Simulation summary

Within r2SCAN meta-GGA, Sr3Nb2As4 (space group P-4m2) is found to have an enthalpy of formation of -0.88 eV/atom.

Within r2SCAN+U, NiHf2O5 (space group Cc) is found to have a largest atom-resolved magnetic moment of 1.67 μB, a μ0M of 0.00 T and a FM stabilisation energy against the most favourable competing order of -11.2 meV per magnetic atom.

Cs2AgO(NO3) (space group P1) (no spin) was studied in r2SCAN meta-GGA, where its enthalpy of formation equals -0.94 eV/atom.

Within r2SCAN+rVV10, ScAlNb2Te6 (space group P3m1) (remark: the magnetic order is undecided) is found to have a largest atom-resolved magnetic moment of 0.49 μB, a μ0M of 0.02 T, an absolute value of the spin polarization at EF of 69 % and a FM stabilisation energy against the most favourable competing order of 0.0 meV per magnetic atom.

Within r2SCAN meta-GGA, GeSe2S(100) surface (space group Cc) is found to have a surface formation energy of 0.34 J/m2.

Mg2Zn2SiN4 (space group Cmc21) was studied in r2SCAN meta-GGA, where its ρ_calc equals 4.27 g/cm3, its decomposition energy (negative if stable) equals 52 meV atom⁻¹ and its cohesive energy per atom equals 4.11 eV/atom.

Within r2SCAN+rVV10, Sb2S (space group R-3m) is found to have a magnetic moment of 0.00 μB per atom.

AgHg3Si2OF13 (space group R3m) was studied in r2SCAN meta-GGA (remark: with spin-orbit coupling), where its decomposition energy (negative if stable) equals 91 meV atom⁻¹.